Relaxed structures from a DFT study of these cases:
- N on Si's site with added H near the interface of Si4O5N2 on Si(001)
- N on Si's site near the interface of Si4O5N2 on Si(001)

They can include metastable forms and reference structures, such as a clean host or a free molecule. Learned potentials proposed many of the starting structures, and made any amorphous part.

A periodic cell (H7N23O54Si153, charge +1, net moment 1 μB), relaxed in HSE06:
237
Lattice="11.5491 0 0 0 11.5491 0 -0.5436 -0.5228 28.8671" pbc="T T T"
O 10.921 7.291 0.166
O 0.395 11.378 0.336
O 3.303 11.347 0.352
Si 10.303 11.431 0.526
Si 9.304 3.841 0.577
O 5.147 6.046 0.622
Si 4.944 11.263 0.632
Si 2.2 3.572 0.661
Si 4.574 7.556 0.685
Si 5.185 3.298 0.833
Si 9.479 7.459 1.001
Si 2.273 7.606 1.044
Si 1.847 11.375 1.145
Si 9.567 1.805 1.837
O 5.547 8.091 1.878
Si 1.799 5.541 2.041
Si 9.559 9.591 1.973
Si 5.485 1.475 2.15
Si 5.465 5.25 2.055
Si 9.382 5.53 2.228
Si 1.842 1.854 2.256
Si 5.532 9.686 2.303
Si 1.817 9.446 2.4
Si 7.587 1.751 3.281
Si 11.352 1.892 3.436
Si 7.395 5.627 3.424
Si 11.401 5.584 3.437
Si 7.621 9.678 3.397
Si 3.648 5.587 3.524
Si 11.336 9.483 3.532
Si 3.702 1.756 3.65
Si 3.688 9.599 3.756
Si 7.5 7.638 4.709
Si 11.357 -0.07 4.798
Si 7.586 -0.039 4.829
Si 7.505 3.686 4.755
Si 11.351 7.525 4.822
Si 3.7 3.719 4.936
Si 11.367 3.742 4.882
Si 3.697 7.544 4.883
Si 3.639 -0.068 5.068
Si 9.404 7.571 6.149
Si 5.66 -0.086 6.227
Si 9.474 -0.069 6.214
Si 1.737 3.728 6.247
Si 5.651 3.717 6.227
Si 9.412 3.756 6.207
Si 1.732 7.57 6.19
Si 5.642 7.593 6.186
Si 1.661 -0.075 6.262
Si 1.702 9.512 7.535
Si 9.441 9.511 7.529
Si 1.71 1.825 7.614
Si 5.633 1.809 7.592
Si 9.45 1.831 7.593
Si 1.737 5.675 7.589
Si 5.652 5.675 7.562
Si 9.415 5.703 7.592
Si 5.617 9.519 7.551
Si 3.676 1.823 8.895
Si 3.696 5.682 8.91
Si 3.645 9.543 8.859
Si 7.526 9.527 8.923
Si 11.362 9.524 8.916
Si 7.528 1.805 8.961
Si 11.364 1.827 8.978
Si 7.511 5.708 8.993
Si 11.368 5.709 8.968
Si 3.656 -0.097 10.236
Si 3.653 7.647 10.241
Si -0.183 -0.129 10.32
Si 7.524 -0.128 10.327
Si 3.681 3.734 10.252
Si 7.517 3.739 10.281
Si -0.183 3.755 10.3
Si -0.145 7.672 10.342
Si 7.491 7.667 10.353
Si 5.537 -0.061 11.63
Si 1.768 3.748 11.621
Si 9.429 3.687 11.621
Si 5.591 3.767 11.62
Si 1.785 -0.067 11.655
Si 9.45 -0.133 11.693
Si 1.822 7.662 11.728
Si 9.458 7.652 11.653
Si 5.493 7.76 11.682
Si 9.474 5.651 12.85
Si 5.514 5.758 12.867
Si 1.729 1.842 13.025
Si 5.565 1.837 12.99
Si 9.433 1.79 13.042
Si 1.761 5.651 12.986
Si 9.447 9.523 13.097
Si 1.985 9.647 13.116
Si 5.402 9.701 13.148
Si 7.501 5.805 14.039
Si -0.217 5.46 14.249
N 3.714 9.908 14.158
Si 3.689 5.642 14.336
Si -0.192 1.725 14.411
Si 7.474 1.73 14.364
Si 3.66 1.817 14.371
Si -0.069 9.457 14.426
Si 7.458 9.641 14.536
H 3.712 9.047 14.75
Si 7.316 3.869 15.251
Si 3.726 -0.224 15.542
Si -0.12 7.373 15.537
Si 7.501 7.548 15.61
Si 3.588 3.758 15.748
Si -0.192 -0.198 15.806
Si -0.296 3.608 15.806
Si 7.623 -0.018 16.043
Si 3.723 7.215 16.1
Si 9.043 3.853 16.723
Si 5.61 4.379 16.781
Si 9.478 7.072 16.783
Si 1.808 0.024 16.941
H 2.049 1.512 16.939
Si 5.826 6.717 17.012
Si 1.614 6.786 16.994
Si 1.657 4.297 17.056
Si 5.563 -0.131 17.221
N 9.288 5.41 17.41
Si 9.67 -0.064 17.479
O 8.274 2.708 17.695
O 5.305 10.038 18.116
N 5.603 1.261 18.337
O 6.011 3.855 18.31
O 1.318 7.764 18.272
N 9.774 7.602 18.414
O 9.476 10.189 18.431
O 10.208 1.089 18.534
Si 6.881 2.503 18.532
O 1.954 3.618 18.517
O 6.32 6.874 18.552
Si 9.711 5.978 18.954
Si 1.846 -0.132 19.323
Si 9.396 8.907 19.42
O 11.142 5.417 19.462
O 3.405 8.604 19.526
Si 4.417 9.876 19.497
N 3.556 -0.169 19.564
Si 4.527 1.254 19.743
Si 1.804 8.31 19.708
N 1.043 1.407 19.886
Si 7.171 7.013 19.928
Si 10.866 1.269 20.026
O 7.41 2.204 20.015
Si 1.914 2.965 20.003
N 7.812 8.622 20.008
N 1.193 9.934 20.049
N 8.513 5.887 20.142
N 3.474 2.45 20.531
O 1.379 7.039 20.705
O 5.418 9.656 20.739
O 7.566 -0.363 20.801
Si 0.453 5.646 20.828
O 10.385 8.991 20.751
O 10.609 -0.059 20.892
O 10.169 2.446 20.9
O 1.319 4.223 20.942
H 6.165 6.805 20.971
Si 7.01 9.692 21.056
Si 7.053 1.127 21.19
Si -0.089 10.155 21.183
N 5.372 1.11 21.279
Si 9.032 5.611 21.754
Si 3.893 1.55 22.038
N 10.765 5.836 22.043
H 2.931 0.445 22.06
O 8.642 4.115 22.213
Si 9.259 2.629 22.258
O 7.986 1.628 22.405
O 8.098 6.662 22.561
O 7.284 9.222 22.588
O 0.553 10.354 22.665
Si 7.217 7.779 23.324
O 5.633 7.394 23.382
O 3.974 2.001 23.602
O 10.153 2.401 23.57
Si 10.965 6.151 23.733
H 1.245 4.702 23.762
O 10.804 7.734 24.083
Si 1.016 10.877 24.162
N 0.86 5.449 24.323
O 2.517 -0.065 24.359
H 7.081 4.358 24.368
O 3.232 8.075 24.352
O 9.639 5.53 24.453
O 0.054 0.534 24.621
Si 4.71 7.498 24.708
Si 3.597 1.032 24.898
N 7.827 7.739 24.922
Si 10.491 1.645 24.955
N 0.887 9.472 25.124
N 7.114 4.948 25.185
Si 8.386 6.083 25.324
O 4.919 0.259 25.42
O 4.61 6.021 25.4
Si 10.914 8.744 25.356
O 9.791 9.895 25.468
O 9.221 0.902 25.625
Si 2.201 8.488 25.554
N 5.377 8.615 25.835
O 11.011 2.766 25.983
Si 1.35 5.539 25.977
Si 7.057 8.828 26.04
N 7.274 10.549 26.041
O 3.058 1.965 26.104
Si 5.744 5.143 26.188
O 1.812 7.065 26.225
Si 8.904 11.002 26.271
O 2.478 4.462 26.399
Si 5.928 -0.084 26.661
O 10.904 7.901 26.727
O 2.958 9.362 26.668
N 5.105 3.674 26.811
N 8.88 6.162 26.945
Si 3.412 3.286 27.011
N 0.003 5.242 27.015
Si 4.454 9.101 27.188
O 6.473 1.296 27.312
Si -0.4 3.604 27.353
O 6.309 6.027 27.438
Si 10.468 6.505 27.432
O 7.459 8.379 27.552
Si 6.075 2.749 27.943
Si 7.639 6.799 27.948
N 5.09 10.544 27.89
O 9.222 11.01 27.864
O 0.709 2.836 28.228
O 9.875 3.581 28.312
O 4.383 7.908 28.258
O 7.423 3.427 28.514
H 1.213 7.318 28.554
N 3.187 2.991 28.728

A periodic cell (H7N23O54Si153), relaxed in HSE06:
237
Lattice="11.5491 0 0 0 11.5491 0 -0.5436 -0.5228 28.8671" pbc="T T T"
O 10.922 7.293 0.163
O 0.395 11.383 0.336
O 3.302 11.35 0.35
Si 10.303 11.432 0.53
Si 9.306 3.841 0.577
O 5.141 6.049 0.621
Si 4.943 11.265 0.633
Si 2.201 3.574 0.661
Si 4.572 7.56 0.686
Si 5.185 3.3 0.835
Si 9.482 7.463 1.002
Si 2.273 7.613 1.048
Si 1.847 11.38 1.148
Si 9.568 1.807 1.841
O 5.55 8.097 1.871
Si 1.8 5.544 2.04
Si 9.56 9.594 1.978
Si 5.464 5.254 2.056
Si 5.485 1.478 2.153
Si 9.383 5.533 2.227
Si 1.842 1.859 2.259
Si 5.533 9.69 2.305
Si 1.817 9.453 2.405
Si 7.587 1.757 3.287
Si 11.353 1.898 3.44
Si 7.395 5.634 3.423
Si 11.402 5.591 3.437
Si 7.621 9.684 3.402
Si 3.648 5.592 3.526
Si 11.337 9.49 3.539
Si 3.702 1.761 3.654
Si 3.689 9.605 3.76
Si 7.5 7.643 4.713
Si 11.357 -0.063 4.805
Si 7.587 -0.032 4.835
Si 7.506 3.696 4.759
Si 11.352 7.53 4.827
Si 3.7 3.727 4.941
Si 11.368 3.752 4.885
Si 3.697 7.55 4.887
Si 3.64 -0.062 5.074
Si 5.661 -0.077 6.234
Si 9.474 -0.058 6.222
Si 5.652 3.727 6.233
Si 9.413 3.774 6.211
Si 1.732 7.578 6.197
Si 5.642 7.6 6.192
Si 9.404 7.58 6.153
Si 1.661 -0.068 6.27
Si 1.736 3.737 6.253
Si 1.704 9.519 7.544
Si 9.442 9.519 7.535
Si 1.71 1.835 7.62
Si 5.633 1.82 7.599
Si 9.451 1.851 7.594
Si 1.737 5.684 7.597
Si 5.652 5.684 7.571
Si 9.416 5.718 7.605
Si 5.616 9.526 7.559
Si 3.676 1.83 8.903
Si 3.695 5.693 8.918
Si 7.528 9.538 8.927
Si 11.361 9.535 8.923
Si 3.646 9.553 8.871
Si 7.532 1.824 8.964
Si 11.361 1.844 8.982
Si 7.509 5.728 9.007
Si 11.371 5.731 8.983
Si 3.657 -0.085 10.248
Si -0.183 -0.113 10.318
Si 7.529 -0.111 10.322
Si 3.68 3.744 10.259
Si -0.181 3.771 10.309
Si 7.512 3.755 10.291
Si 3.653 7.653 10.252
Si -0.131 7.693 10.365
Si 7.48 7.687 10.373
Si 5.555 -0.064 11.624
Si 9.428 3.695 11.628
Si 1.77 3.765 11.635
Si 5.585 3.781 11.635
Si 1.773 -0.074 11.656
Si 9.452 -0.136 11.692
Si 9.459 7.665 11.661
Si 5.481 7.796 11.706
Si 1.838 7.71 11.761
Si 9.47 5.66 12.859
Si 5.502 5.782 12.874
Si 1.737 1.844 13.019
Si 5.552 1.837 12.987
Si 9.431 1.786 13.038
Si 1.769 5.679 12.99
Si 9.452 9.525 13.115
Si 2.109 9.697 13.169
Si 5.293 9.743 13.18
Si 7.491 5.806 14.046
N 3.705 10.084 14.014
Si -0.214 5.467 14.249
Si -0.19 1.717 14.401
Si 7.469 1.72 14.354
Si 3.654 1.832 14.388
Si 3.686 5.705 14.363
Si -0.023 9.458 14.415
Si 7.421 9.631 14.521
Si 7.307 3.857 15.242
Si 3.72 11.261 15.436
Si -0.112 7.375 15.546
Si 7.474 7.545 15.625
Si 3.582 3.788 15.739
Si -0.187 -0.204 15.804
Si -0.297 3.598 15.793
H 3.634 8.709 15.824
Si 7.614 -0.036 16.032
Si 3.705 7.271 16.159
Si 9.039 3.843 16.706
Si 5.614 4.367 16.779
Si 9.469 7.064 16.772
Si 1.837 0.007 16.904
H 2.082 1.491 16.941
Si 1.602 6.736 17.015
Si 5.798 6.682 17.026
Si 1.642 4.284 17.051
Si 5.533 -0.157 17.176
N 9.285 5.398 17.405
Si 9.664 -0.075 17.465
O 8.272 2.689 17.676
O 5.292 10.022 18.101
N 5.591 1.236 18.314
O 6.012 3.828 18.31
O 1.292 7.728 18.291
N 9.77 7.588 18.411
O 9.477 10.179 18.429
O 10.195 1.075 18.534
Si 6.876 2.473 18.506
O 1.944 3.598 18.513
O 6.31 6.847 18.569
Si 9.709 5.965 18.944
Si 1.842 -0.153 19.29
Si 9.395 8.895 19.412
O 11.136 5.403 19.466
O 3.397 8.587 19.523
Si 4.411 9.86 19.48
N 3.549 -0.188 19.564
Si 4.524 1.234 19.721
Si 1.796 8.291 19.707
N 1.039 1.387 19.875
Si 7.171 6.996 19.925
Si 10.863 1.253 20.015
O 7.416 2.171 19.989
Si 1.908 2.944 19.992
N 7.814 8.606 20.004
N 1.189 9.919 20.042
N 8.516 5.875 20.143
N 3.47 2.432 20.52
O 1.381 7.023 20.721
O 5.414 9.638 20.726
Si 0.454 5.63 20.825
O 10.381 8.98 20.75
O 7.566 11.165 20.804
O 10.607 -0.068 20.895
O 10.171 2.433 20.897
O 1.316 4.205 20.941
H 6.183 6.797 20.987
Si 7.004 9.673 21.044
Si 7.052 1.11 21.171
Si -0.091 10.145 21.172
N 5.372 1.096 21.262
Si 9.034 5.597 21.749
Si 3.893 1.533 22.019
N 10.766 5.82 22.045
H 2.934 0.427 22.057
Si 9.256 2.614 22.248
O 8.644 4.102 22.215
O 7.98 1.617 22.39
O 8.106 6.641 22.576
O 7.275 9.204 22.58
O 0.552 10.344 22.66
Si 7.217 7.764 23.317
O 5.632 7.376 23.385
O 3.974 1.988 23.587
O 10.144 2.387 23.567
H 1.278 4.732 23.746
Si 10.965 6.143 23.73
O 10.798 7.728 24.079
Si 1.015 10.869 24.152
N 0.863 5.448 24.325
O 2.515 -0.072 24.359
H 7.081 4.359 24.366
O 3.232 8.066 24.352
O 9.648 5.522 24.466
O 0.054 0.525 24.619
Si 4.71 7.491 24.709
Si 3.598 1.028 24.886
Si 10.49 1.638 24.95
N 7.825 7.734 24.92
N 0.886 9.465 25.119
N 7.116 4.944 25.188
Si 8.389 6.08 25.324
Si 10.913 8.738 25.349
O 4.92 0.256 25.416
O 4.61 6.017 25.407
O 9.79 9.889 25.47
O 9.224 0.896 25.63
Si 2.2 8.482 25.553
N 5.375 8.613 25.832
O 11.013 2.76 25.979
Si 1.351 5.536 25.977
Si 7.057 8.824 26.035
N 7.273 10.546 26.039
O 3.062 1.965 26.093
Si 5.747 5.139 26.191
O 1.816 7.061 26.23
Si 8.904 10.996 26.274
O 2.479 4.46 26.399
Si 5.927 -0.086 26.658
O 10.907 7.895 26.721
O 2.958 9.362 26.663
N 5.107 3.671 26.811
N 8.879 6.161 26.946
Si 3.413 3.282 27.008
N 0.003 5.238 27.012
Si 4.453 9.1 27.186
O 6.471 1.294 27.311
Si -0.4 3.599 27.348
O 6.311 6.024 27.441
Si 10.468 6.502 27.43
O 7.457 8.378 27.548
Si 6.075 2.746 27.946
N 5.088 10.544 27.888
O 9.221 11.004 27.867
Si 7.64 6.8 27.95
O 0.711 2.835 28.224
O 9.875 3.577 28.306
O 4.38 7.906 28.252
O 7.426 3.423 28.511
H 1.214 7.325 28.557
N 3.188 2.988 28.725

A periodic cell (H7N23O54Si153, charge -1, net moment 1 μB), relaxed in HSE06:
237
Lattice="11.5491 0 0 0 11.5491 0 -0.5436 -0.5228 28.8671" pbc="T T T"
O 10.909 7.288 0.159
O 3.283 11.33 0.333
O 0.379 11.364 0.324
Si 10.287 11.427 0.522
Si 9.296 3.836 0.576
O 5.126 6.037 0.607
Si 4.923 11.253 0.628
Si 2.19 3.569 0.663
Si 4.556 7.547 0.672
Si 5.175 3.294 0.834
Si 9.468 7.452 1
Si 2.257 7.598 1.041
Si 1.831 11.363 1.138
Si 9.551 1.796 1.835
O 5.537 8.084 1.853
Si 5.448 5.248 2.048
Si 1.784 5.532 2.041
Si 9.54 9.584 1.972
Si 5.46 1.463 2.137
Si 1.825 1.841 2.248
Si 9.366 5.522 2.228
Si 5.512 9.673 2.299
Si 1.799 9.437 2.398
Si 7.558 1.729 3.268
Si 11.338 1.877 3.436
Si 7.371 5.616 3.417
Si 11.386 5.571 3.439
Si 7.596 9.663 3.396
Si 3.633 5.573 3.523
Si 11.318 9.47 3.533
Si 3.683 1.736 3.646
Si 3.67 9.58 3.755
Si 7.458 3.661 4.731
Si 7.472 7.621 4.71
Si 7.556 -0.054 4.825
Si 11.338 -0.086 4.804
Si 11.331 7.511 4.827
Si 3.676 3.7 4.931
Si 11.347 3.727 4.883
Si 3.676 7.527 4.889
Si 3.618 -0.087 5.068
Si 9.376 7.55 6.144
Si 5.635 -0.108 6.236
Si 9.443 -0.087 6.206
Si 5.619 3.692 6.233
Si 9.36 3.728 6.162
Si 1.712 7.551 6.2
Si 5.618 7.572 6.199
Si 1.644 -0.098 6.272
Si 1.723 3.704 6.252
Si 9.406 9.494 7.52
Si 1.696 1.802 7.626
Si 5.596 1.784 7.606
Si 9.414 1.827 7.566
Si 1.717 5.649 7.595
Si 5.614 5.648 7.573
Si 9.35 5.652 7.551
Si 1.684 9.489 7.551
Si 5.587 9.498 7.569
Si 3.651 1.769 8.938
Si 11.319 1.803 8.948
Si 11.296 5.628 8.899
Si 3.671 5.672 8.944
Si 3.623 9.514 8.893
Si 7.502 9.514 8.934
Si 11.319 9.497 8.903
Si 7.508 1.797 8.953
Si 7.476 5.699 8.999
Si 11.296 7.569 10.229
Si 3.622 -0.149 10.306
Si 7.504 -0.125 10.324
Si 11.345 -0.134 10.289
Si 3.663 3.704 10.267
Si 7.5 3.726 10.285
Si 11.353 3.711 10.294
Si 3.606 7.63 10.302
Si 7.417 7.657 10.376
Si 1.753 3.659 11.644
Si 9.421 3.661 11.623
Si 5.579 3.769 11.632
Si 1.635 7.565 11.61
Si 9.413 7.624 11.628
Si 5.551 -0.09 11.664
Si 9.441 -0.15 11.676
Si 1.702 11.328 11.676
Si 5.457 7.827 11.773
Si 9.459 5.632 12.846
Si 1.729 5.608 12.945
Si 5.497 5.774 12.868
Si 1.753 1.725 13.033
Si 5.568 1.836 12.997
Si 9.452 1.762 13.048
Si 1.779 9.405 13.017
Si 9.441 9.501 13.078
Si 5.591 9.777 13.322
Si 7.491 5.799 14.043
Si -0.227 5.434 14.244
Si 3.658 5.719 14.323
Si -0.137 9.4 14.33
H 3.501 9.649 14.251
Si -0.164 1.685 14.427
Si 7.492 1.734 14.369
Si 3.687 1.83 14.416
Si 7.6 9.658 14.545
N 4.403 10.05 14.595
Si 7.333 3.868 15.272
Si -0.122 7.365 15.511
Si 7.518 7.56 15.601
Si 3.989 -0.156 15.657
Si 3.601 3.821 15.718
Si -0.102 -0.279 15.774
Si -0.271 3.588 15.809
Si 3.714 7.403 15.987
Si 7.714 0.005 16.063
Si 9.074 3.858 16.732
Si 5.625 4.428 16.781
Si 9.492 7.071 16.755
Si 1.931 -0.009 16.893
H 2.048 1.495 16.912
Si 1.661 6.825 16.937
Si 1.685 4.339 17.041
Si 5.787 6.773 16.97
Si 5.672 -0.047 17.305
Si 9.765 -0.056 17.443
N 9.308 5.419 17.409
O 8.316 2.76 17.767
O 5.414 10.106 18.196
O 6.036 3.926 18.329
O 1.361 7.777 18.253
N 5.686 1.328 18.429
N 9.781 7.624 18.397
O 9.521 10.228 18.439
O 10.276 1.108 18.513
O 1.994 3.663 18.517
O 6.314 6.94 18.523
Si 6.92 2.592 18.593
Si 9.723 6.005 18.936
Si 1.893 -0.102 19.279
Si 9.422 8.933 19.398
O 11.148 5.443 19.466
O 3.446 8.648 19.528
Si 4.463 9.92 19.519
N 3.599 -0.126 19.596
Si 1.841 8.339 19.675
Si 4.569 1.297 19.777
N 1.089 1.439 19.88
Si 7.177 7.061 19.883
Si 10.915 1.292 20.004
Si 1.946 3.001 19.992
N 7.837 8.665 20.002
N 1.23 9.962 20.029
O 7.429 2.311 20.098
N 8.518 5.926 20.128
N 3.504 2.497 20.555
O 1.403 7.073 20.693
O 10.414 9.013 20.736
O 7.576 -0.316 20.817
Si 0.475 5.682 20.811
O 5.437 9.682 20.789
O 10.654 -0.029 20.886
O 10.204 2.46 20.891
O 1.341 4.26 20.942
H 6.192 6.854 20.948
Si 7.037 9.728 21.055
Si 7.071 1.178 21.22
Si -0.054 10.174 21.151
N 5.393 1.151 21.334
Si 9.044 5.635 21.725
N 10.778 5.864 22.032
H 2.932 0.489 22.075
Si 3.899 1.59 22.054
Si 9.294 2.647 22.242
O 8.68 4.135 22.2
O 8.027 1.644 22.437
O 8.11 6.659 22.573
O 7.324 9.24 22.588
O 0.572 10.357 22.653
Si 7.233 7.793 23.307
O 5.644 7.414 23.37
O 3.962 2.031 23.627
O 10.19 2.423 23.561
H 1.283 4.754 23.729
Si 10.966 6.159 23.719
O 10.797 7.741 24.081
Si 1.019 10.878 24.146
N 0.859 5.456 24.318
O 3.234 8.07 24.342
O 2.517 -0.062 24.363
H 7.084 4.367 24.351
O 9.652 5.534 24.459
O 0.054 0.529 24.62
Si 4.716 7.502 24.693
Si 3.591 1.04 24.902
Si 10.495 1.649 24.94
N 7.827 7.744 24.916
N 0.887 9.473 25.114
N 7.119 4.946 25.176
Si 8.388 6.088 25.312
O 4.913 0.263 25.42
O 4.618 6.02 25.379
Si 10.913 8.748 25.351
Si 2.2 8.486 25.542
O 9.79 9.899 25.468
O 9.218 0.904 25.602
N 5.375 8.614 25.828
O 11.005 2.76 25.986
Si 1.345 5.54 25.97
Si 7.056 8.829 26.032
N 7.269 10.551 26.035
O 3.049 1.961 26.117
Si 5.746 5.14 26.176
O 1.813 7.065 26.22
Si 8.899 11.01 26.261
O 2.476 4.465 26.392
Si 5.92 -0.087 26.66
O 10.903 7.903 26.723
O 2.958 9.365 26.651
N 5.1 3.675 26.804
N 8.875 6.165 26.936
Si 3.405 3.289 27.014
N -0.002 5.243 27.007
Si 4.449 9.095 27.18
O 6.463 1.293 27.311
Si -0.406 3.604 27.351
O 6.306 6.026 27.426
Si 10.462 6.506 27.426
O 7.453 8.378 27.546
Si 6.065 2.748 27.943
Si 7.635 6.798 27.943
N 5.083 10.536 27.886
O 9.214 11.022 27.854
O 0.706 2.838 28.22
O 4.364 7.892 28.235
O 9.87 3.585 28.311
O 7.421 3.423 28.499
H 1.2 7.307 28.549
N 3.178 2.994 28.726

A periodic cell (H7N23O54Si153, charge -2), relaxed in HSE06:
237
Lattice="11.5491 0 0 0 11.5491 0 -0.5436 -0.5228 28.8671" pbc="T T T"
O 10.902 7.286 0.154
O 3.275 11.329 0.329
O 0.373 11.365 0.321
Si 10.28 11.426 0.521
Si 9.29 3.833 0.573
O 5.116 6.036 0.605
Si 4.916 11.252 0.627
Si 2.183 3.57 0.666
Si 4.548 7.548 0.671
Si 5.167 3.294 0.835
Si 9.461 7.453 0.997
Si 2.251 7.6 1.044
Si 1.824 11.365 1.137
Si 9.545 1.795 1.835
O 5.535 8.086 1.846
Si 5.443 5.249 2.048
Si 1.779 5.533 2.043
Si 9.535 9.584 1.973
Si 5.455 1.461 2.136
Si 1.82 1.842 2.25
Si 9.361 5.522 2.224
Si 5.507 9.674 2.299
Si 1.793 9.44 2.4
Si 7.552 1.729 3.268
Si 11.332 1.878 3.437
Si 7.367 5.617 3.415
Si 11.379 5.573 3.439
Si 7.592 9.664 3.398
Si 3.629 5.573 3.525
Si 11.313 9.473 3.535
Si 3.678 1.736 3.648
Si 3.666 9.581 3.756
Si 7.454 3.663 4.73
Si 7.47 7.622 4.711
Si 7.554 -0.052 4.828
Si 11.333 -0.084 4.809
Si 11.328 7.513 4.828
Si 3.673 3.7 4.934
Si 11.341 3.73 4.882
Si 3.673 7.527 4.891
Si 3.615 -0.087 5.072
Si 9.373 7.553 6.146
Si 5.633 -0.106 6.24
Si 9.439 -0.083 6.214
Si 5.618 3.695 6.236
Si 9.354 3.734 6.162
Si 1.708 7.553 6.202
Si 5.616 7.574 6.201
Si 1.641 -0.097 6.276
Si 1.716 3.707 6.251
Si 9.406 9.495 7.528
Si 1.691 1.808 7.626
Si 5.596 1.788 7.61
Si 9.413 1.836 7.569
Si 1.713 5.65 7.595
Si 5.612 5.651 7.579
Si 9.349 5.657 7.553
Si 1.682 9.49 7.557
Si 5.585 9.499 7.573
Si 3.647 1.779 8.937
Si 11.295 5.633 8.902
Si 3.665 5.678 8.946
Si 3.622 9.514 8.899
Si 7.5 9.512 8.94
Si 11.32 9.494 8.913
Si 7.508 1.805 8.959
Si 11.318 1.807 8.953
Si 7.477 5.708 9.004
Si 11.309 7.566 10.245
Si 3.613 -0.138 10.3
Si 7.513 -0.122 10.325
Si 11.353 -0.132 10.293
Si 3.659 3.711 10.271
Si 7.495 3.737 10.291
Si 11.352 3.718 10.296
Si 3.596 7.63 10.311
Si 7.413 7.661 10.392
Si 5.549 -0.054 11.641
Si 9.419 3.66 11.625
Si 5.572 3.804 11.641
Si 1.639 7.596 11.644
Si 9.42 7.617 11.633
Si 9.451 -0.167 11.681
Si 1.749 3.679 11.651
Si 1.707 11.312 11.684
Si 5.443 7.844 11.784
Si 9.451 5.626 12.857
Si 5.462 5.797 12.906
Si 1.745 1.729 13.015
Si 9.453 1.752 13.041
Si 5.572 1.862 12.987
Si 1.744 5.623 12.968
Si 1.936 9.421 13.065
Si 9.494 9.482 13.093
Si 5.602 9.827 13.29
Si 7.478 5.792 14.052
Si -0.227 5.425 14.247
Si -0.054 9.376 14.311
Si -0.166 1.672 14.421
Si 7.495 1.724 14.361
Si 3.679 1.879 14.387
Si 3.64 5.769 14.403
Si 7.616 9.628 14.521
N 4.494 10.192 14.578
H 4.106 9.299 14.976
Si 7.329 3.85 15.275
Si -0.106 7.35 15.522
Si 3.981 -0.075 15.628
Si 7.476 7.543 15.622
Si 3.596 3.829 15.726
Si -0.269 3.57 15.807
Si -0.1 11.249 15.759
Si 7.701 -0.017 16.044
Si 3.671 7.537 15.995
Si 9.076 3.845 16.727
Si 9.481 7.067 16.737
Si 5.628 4.414 16.784
Si 1.927 0.003 16.875
H 2.009 1.509 16.933
Si 1.69 6.785 16.939
Si 1.673 4.327 17.049
Si 5.7 6.75 16.974
Si 5.65 -0.023 17.292
Si 9.758 -0.068 17.425
N 9.311 5.41 17.4
O 8.323 2.756 17.781
O 5.396 10.119 18.176
O 6.041 3.922 18.343
O 1.343 7.726 18.268
N 9.776 7.615 18.388
O 9.515 10.222 18.434
O 10.275 1.091 18.506
N 5.696 1.325 18.453
O 1.987 3.642 18.526
O 6.296 6.918 18.522
Si 6.925 2.592 18.604
Si 9.721 5.998 18.923
Si 1.888 -0.11 19.262
Si 9.416 8.923 19.384
O 11.139 5.433 19.471
O 3.436 8.645 19.524
Si 4.453 9.917 19.498
N 3.591 -0.128 19.6
Si 1.833 8.322 19.665
Si 4.568 1.29 19.782
N 1.082 1.426 19.887
Si 7.167 7.05 19.864
Si 10.91 1.277 19.995
Si 1.938 2.988 19.997
N 7.831 8.656 19.99
N 1.222 9.951 20.015
O 7.434 2.311 20.114
N 8.515 5.92 20.12
N 3.496 2.487 20.567
O 1.399 7.067 20.711
O 10.404 9.004 20.73
O 7.572 -0.324 20.82
Si 0.472 5.675 20.808
O 5.43 9.676 20.77
O 10.646 -0.039 20.887
O 10.2 2.446 20.887
O 1.334 4.251 20.951
H 6.201 6.85 20.951
Si 7.028 9.718 21.037
Si -0.06 10.163 21.135
Si 7.068 1.169 21.222
N 5.39 1.144 21.346
Si 9.038 5.625 21.712
N 10.771 5.856 22.031
H 2.935 0.473 22.086
Si 3.893 1.58 22.055
Si 9.288 2.637 22.233
O 8.677 4.126 22.197
O 8.026 1.63 22.444
O 8.107 6.64 22.581
O 7.309 9.226 22.575
O 0.568 10.345 22.644
Si 7.224 7.781 23.294
O 5.634 7.401 23.369
O 3.948 2.028 23.631
O 10.185 2.421 23.559
H 1.308 4.791 23.708
Si 10.955 6.152 23.713
O 10.781 7.736 24.077
Si 1.01 10.868 24.134
H 7.073 4.37 24.346
N 0.85 5.454 24.317
O 3.225 8.062 24.341
O 2.506 -0.07 24.369
O 9.651 5.526 24.469
O 0.044 0.518 24.612
Si 4.709 7.496 24.69
Si 3.58 1.035 24.901
Si 10.49 1.644 24.932
N 7.816 7.74 24.909
N 0.878 9.465 25.109
N 7.111 4.942 25.176
Si 8.381 6.086 25.307
Si 10.904 8.742 25.344
O 4.904 0.258 25.42
O 4.609 6.016 25.381
Si 2.191 8.48 25.54
O 9.781 9.893 25.468
O 9.213 0.9 25.6
N 5.366 8.612 25.823
O 11.006 2.748 25.985
Si 1.337 5.536 25.966
Si 7.048 8.826 26.023
N 7.261 10.549 26.032
O 3.042 1.954 26.122
Si 5.739 5.136 26.176
O 1.809 7.059 26.223
Si 8.892 11.007 26.259
O 2.467 4.46 26.39
O 2.949 9.362 26.647
Si 5.912 -0.091 26.658
O 10.898 7.897 26.717
N 5.092 3.671 26.803
N 8.865 6.165 26.932
Si 3.397 3.285 27.014
N -0.012 5.238 27.002
Si 4.44 9.092 27.177
O 6.454 1.29 27.31
Si -0.413 3.598 27.346
O 6.298 6.022 27.426
Si 10.453 6.502 27.421
O 7.444 8.377 27.538
Si 6.057 2.744 27.944
Si 7.628 6.798 27.94
N 5.075 10.532 27.883
O 9.206 11.02 27.852
O 0.699 2.838 28.222
O 4.355 7.887 28.23
O 9.859 3.578 28.3
O 7.413 3.419 28.497
H 1.193 7.306 28.552
N 3.171 2.994 28.726
